Computed values

Within r²SCAN, an In atom (bonded to 4 O; to 5 O without the defect; 2.70 Å from the defect) at an O vacancy (charge +2; the missing O was bonded to 3 In and 1 Ga; nearest metals Ga at 2.1 Å, In at 2.5 Å, In at 2.5 Å, In at 2.7 Å and In at 3.3 Å) in amorphous In-Ga-Zn oxide (In:Ga:Zn = 3:1:1) (remark: such values missed their lab check, which had only other elements; a learned potential made the glass) is found to have a ¹¹⁵In quadrupolar coupling constant C_Q of 263 MHz and a η (EFG) of 0.40. Within r2SCAN with semicore states, an In atom (bonded to 5 O at 2.04 to 2.23 Å) in In-Ga-Zn oxide (amorphous, 4:1:1 metal atomic ratio) (defect-free, melt-quenched sample 4) (remark: such values missed their lab check, which had only other elements; a learned potential made the glass) is found to have a ¹¹⁵In quadrupolar coupling constant C_Q of -221 MHz. Within HSE06 on r2SCAN geometries, an In atom (with a share of the trapped electrons; neighbours O at 2.10, 2.20, 2.20 and 2.41 Å; nearest metal Zn at 2.58 Å; 4.55 Å from the defect) at interstitial H (charge -1; as a hydroxyl; nearest metals Zn at 2.4 Å, Zn at 2.5 Å, Zn at 2.7 Å, In at 3.2 Å and Ga at 3.3 Å) in reduced-density amorphous InGaZnO4 (ρ = 5.53 g cm⁻³) (remark: such values missed their lab check, which had only other elements; a learned potential made the glass; it may ionize in a larger cell; metals trap two of the electrons, and in HSE06 such forms are almost never as stable as charge +1; includes a lasting rearrangement of the glass) is found to have a ¹¹⁵In quadrupolar coupling constant C_Q of -281 MHz and a η (EFG) of 0.78. Within LAK on r2SCAN geometries, an In atom (bonded to 6 O; 3.94 Å from the defect) at interstitial H (charge -1; as H on metal; nearest metals Ga at 1.6 Å, In at 2.1 Å, Ga at 2.9 Å, Ga at 3.3 Å and Ga at 3.7 Å) in amorphous In-Ga-Zn oxide (In:Ga:Zn = 2:1:1) (remark: such values missed their lab check, which had only other elements; a learned potential made the glass; usually not the lowest form at this charge; includes a lasting rearrangement of the glass) is found to have a ¹¹⁵In quadrupolar coupling constant C_Q of -295 MHz. An In atom (bonded to 6 O at 2.17 to 2.28 Å) in In-Ga-Zn oxide (amorphous, 10:1:1 metal atomic ratio) (defect-free, melt-quenched sample 2) was studied in HSE06 on r2SCAN geometries (remark: such values missed their lab check, which had only other elements; a learned potential made the glass), where its ¹¹⁵In quadrupolar coupling constant C_Q equals -148 MHz. An In atom (bonded to 6 O at 2.10 to 2.45 Å) in In-Ga-Zn oxide (amorphous, 2:3:1 metal atomic ratio) (defect-free, melt-quenched sample 2) was studied in r²SCAN (remark: such values missed their lab check, which had only other elements; a learned potential made the glass), where its ¹¹⁵In quadrupolar coupling constant C_Q equals -216 MHz and its η (EFG) equals 0.69. Within r²SCAN, an In atom (bonded to 6 O; 2.69 Å from the defect) at an O vacancy holding two H (charge +2; as one H on metal and a hydroxyl; the missing O was bonded to 3 In; nearest metals In at 2.1 Å, In at 2.5 Å, Zn at 2.8 Å, In at 2.9 Å and Zn at 3.4 Å) in In-Ga-Zn oxide (amorphous, 4:2:3 metal atomic ratio) (remark: such values missed their lab check, which had only other elements; a learned potential made the glass) is found to have a ¹¹⁵In quadrupolar coupling constant C_Q of 216 MHz and a η (EFG) of 0.77. Within LAK on r2SCAN geometries, an In atom (bonded to 5 O; 3.31 Å from the defect) at interstitial H (charge +1; as a hydroxyl; nearest metals Zn at 2.5 Å, Zn at 2.5 Å, In at 2.7 Å, In at 2.9 Å and Zn at 3.1 Å) in amorphous ternary oxide containing indium and zinc in a mole ratio of 1 to 2 (remark: such values missed their lab check, which had only other elements; a learned potential made the glass; includes a lasting rearrangement of the glass) is found to have a ¹¹⁵In quadrupolar coupling constant C_Q of -197 MHz. Within LAK on r2SCAN geometries, an In atom (bonded to 4 O at 2.07 to 2.13 Å) in amorphous ternary oxide containing indium and zinc in a mole ratio of 5 to 1 (defect-free, melt-quenched sample 2) (remark: such values missed their lab check, which had only other elements; a learned potential made the glass) is found to have a ¹¹⁵In quadrupolar coupling constant C_Q of 132 MHz. An In atom (bonded to 5 O; 3.06 Å from the defect) at interstitial H (charge -1; as a hydroxyl; nearest metals Ga at 2.5 Å, In at 2.6 Å, In at 2.9 Å, Ga at 3.0 Å and In at 3.1 Å) in amorphous ternary oxide containing indium and gallium in a mole ratio of 3 to 1 was studied in HSE06 on r2SCAN geometries (remark: such values missed their lab check, which had only other elements; a learned potential made the glass; metals trap two of the electrons, and in HSE06 such forms are almost never as stable as charge +1; the sign means little, as η is near 1), where its ¹¹⁵In quadrupolar coupling constant C_Q equals 175 MHz. An In atom (bonded to 5 O at 2.11 to 2.18 Å) in amorphous In-Ga-Zn oxide (In:Ga:Zn = 2:2:1) (defect-free, quenched sample 2) was studied in r2SCAN with semicore states (remark: such values missed their lab check, which had only other elements; a learned potential made the glass), where its ¹¹⁵In quadrupolar coupling constant C_Q equals 147 MHz. Within r²SCAN, an In atom (bonded to 6 O; 2.69 Å from the defect) at interstitial H (charge -1; as a hydroxyl; nearest metals In at 2.6 Å, In at 2.7 Å, In at 2.8 Å, In at 2.9 Å and In at 3.0 Å) in In2O3 with an amorphous structure (remark: such values missed their lab check, which had only other elements; a learned potential made the glass; metals trap two of the electrons, and in HSE06 such forms are almost never as stable as charge +1; includes a lasting rearrangement of the glass) is found to have a ¹¹⁵In quadrupolar coupling constant C_Q of 153 MHz and a η (EFG) of 0.17. Within LAK on r2SCAN geometries, an In atom (with a share of the trapped electrons; neighbours O at 2.22, 2.27, 2.31 and 2.62 Å; nearest metal Zn at 2.91 Å; 2.6 Å from the defect) at an O vacancy holding one H (charge -1; as H on metal; the missing O was bonded to 4 In; nearest metals In at 1.7 Å, In at 2.2 Å, In at 2.3 Å, In at 2.6 Å and In at 3.7 Å) in In-Ga-Zn oxide (amorphous, 5:1:6 metal atomic ratio) (remark: such values missed their lab check, which had only other elements; a learned potential made the glass; it may ionize in a larger cell; metals trap two of the electrons, and in HSE06 such forms are almost never as stable as charge +1; the sign means little, as η is near 1) is found to have a ¹¹⁵In quadrupolar coupling constant C_Q of 157 MHz and a η (EFG) of 0.91. Within LAK on r2SCAN geometries, an In atom (bonded to 5 O at 2.08 to 2.19 Å) in In-Ga-Zn oxide (amorphous, 1:3:6 metal atomic ratio) (defect-free, melt-quenched sample 2) (remark: such values missed their lab check, which had only other elements; a learned potential made the glass) is found to have a ¹¹⁵In quadrupolar coupling constant C_Q of 152 MHz. Within LAK on r2SCAN geometries, an In atom (bonded to 5 O; 2.81 Å from the defect) at interstitial H (charge -1; as a hydroxyl; nearest metals Zn at 2.3 Å, Ga at 2.4 Å, Zn at 2.7 Å, In at 2.8 Å and Ga at 2.8 Å) in In-Ga-Zn oxide (amorphous, 3:1:2 metal atomic ratio) (remark: such values missed their lab check, which had only other elements; a learned potential made the glass; it may ionize in a larger cell; metals trap two of the electrons, and in HSE06 such forms are almost never as stable as charge +1; includes a lasting rearrangement of the glass) is found to have a ¹¹⁵In quadrupolar coupling constant C_Q of -163 MHz. Within r²SCAN, an In atom (bonded to 5 O; to 6 O without the defect; 2.99 Å from the defect) at interstitial H (charge -1; as a hydroxyl; nearest metals Ga at 2.5 Å, In at 2.6 Å, In at 2.8 Å, In at 2.9 Å and In at 3.0 Å) in amorphous ternary oxide containing indium and gallium in a mole ratio of 1 to 1 (remark: such values missed their lab check, which had only other elements; a learned potential made the glass; metals trap two of the electrons, and in HSE06 such forms are almost never as stable as charge +1; includes a lasting rearrangement of the glass) is found to have a ¹¹⁵In quadrupolar coupling constant C_Q of 286 MHz and a η (EFG) of 0.65.